DFT results

With optB88-vdW//rev-vdW-DF2, we obtain for SiCl3 adsorbed on the Mo(110) surface (remark: the same calculation in rev-vdW-DF2 missed its lab check; some starts fell apart, so it may be short-lived) a formation energy (against HCl(g), SiH4(g) and H2(g)) of -4.52 eV. Calculations on Ti(CH3NCH2) on the Si-terminated C49-TiSi2(021) surface (a < c < b) with r2SCAN+rVV10//rev-vdW-DF2 (remark: the same calculation in rev-vdW-DF2 missed its lab check) yield a formation energy (against Ti(s), CH4(g), NH3(g) and H2(g)) of 0.65 eV.